Computed values

Crystal  System  Functional  Remark  Result
Ta segregated at the Σ3 (112)[11̄0] symmetric tilt grain boundary in fcc Ir  substituting for Ir 0.5 Å from the boundary plane, one solute atom per 0.72 nm²  r²SCAN  this method missed its lab check  ΔE_seg (bulk Ir substitutional reference, negative = exothermic segregation) 0.30 eV
Ti at the Ir(111)/TaN(0001) coincidence interface with N-terminated WC-type TaN  one solute atom per 1.02 nm², matched at 16:13 surface cells, rotated by 13.9°, TaN strained by 2.7% and 2.7%  RPBE  not checked against measurements; an idealized interface, with no sites tried inside the TaN  energy change on moving the solute from a substitutional site in bulk Ir to the most stable segregation site -0.89 eV